Calculated properties

Q: What does HSE give for CrGeO₄ (I4₁md, tetragonal)?
A: The maximum site-projected spin moment is 1.880 μ_B.

Task: estimate the LDA+U result for K₃NaFe₂O₈ (P3̄m1, trigonal).
Answer: maximum site-projected spin moment 1.512 μ_B

Q: What does HSE12 give for V₂TiO₅ (001) (Cmcm, orthorhombic) (14.6 Å film)?
A: The maximum site-projected spin moment is 1.644 μ_B.

Q: What does r²SCAN give for Cu₄Ga₃FeS₈ (C2, monoclinic)?
A: The maximum site-projected spin moment is 3.611 μ_B.

Task: estimate the SCAN+rVV10 result for elpasolite Rb₂NaHoF₆.
Answer: maximum site-projected spin moment 3.940 μ_B

Q: What does r²SCAN give for CsVAsPS₇ (P1, triclinic)?
A: The maximum site-projected spin moment is 1.834 μ_B and the CsVP₂S₇–CsVAs₂S₇ mixing energy (C2 endmembers as reference) is -1.366 meV/atom.

Task: estimate the rSCAN result for KRbMnF₅ (Pmmm, orthorhombic).
Answer: maximum site-projected spin moment 3.680 μ_B

Task: estimate the GGA-PBEsol result for CsKMoOF₅ (Imm2, orthorhombic).
Answer: maximum site-projected spin moment 0.414 μ_B